Formula & Space group & Method & Remark & Result \\
\hline
Ga6AsSb5 & Pmm2 & PBEsol & - & Hill shear modulus 30.80 GPa; isotropic Young's modulus in the Voigt–Reuss–Hill (VRH) scheme 77.38 GPa; ν_VRH 0.256; empirical-model Hv 4.651 GPa; polycrystalline longitudinal sound velocity 4.119 km/s; v_t (polycrystal) 2.358 km/s \\
PbCdSSe & P-6m2 & LDA (VWN) & - & calculated band gap E_g 0.4 eV \\
CuBa2LiO4 & P4/mmm & PBEsol & doubtful & effective mass of electrons 1.39 mₑ \\
AlGaS3 & R3c & PET-OMAD-S (machine-learned potential) & - & bulk elastic modulus 96 GPa \\